Calculated properties

compound & case & method & remark & O 1s binding energy (referenced to the vacuum level of the adsorbate-free surface, calibrated to one measured line) [eV] & ΔBE(O 1s) vs. the substrate peak [eV] \\
\hline
α-quartz SiO2(10-10) bearing 7.6 vicinal Si-OH per nm² & O atom (bonded to O and Si of the surface) of reacted atomic O (turned into HO2 (with OH from the slab, on Si)), coverage 0.76 per nm² & PBEsol ΔSCF on r²SCAN+rVV10 geometries & its lab check passed, but had no case like this; other products may be lower; less sure, as electrons probably drifted into a level that the hole pulls down & 539.41 & 1.33 \\
amorphous HfO2 with 6.7 OH groups/nm² & surface O atom (bonded to 3 Hf; 3.9 Å below the adsorbate-free surface's top heavy atom) beside reacted SiMe2Cl2 (split into C2H6ClSi (on O) and Cl (on Hf)), coverage 0.84 per nm² & HSE06 ΔSCF on r²SCAN+rVV10 geometries & its lab check passed, but had no case like this; one small patch, and a learned potential made the glass; other products may be lower & 534.17 & -0.18 \\